Computed values

orthorhombic ScPd12B6 [#36] was studied in r2SCAN, with faces that a learned potential relaxed and DFT didn't, where its E_f (5 nm NP, from slabs relaxed by MLIP, not DFT) equals -0.078 eV/atom.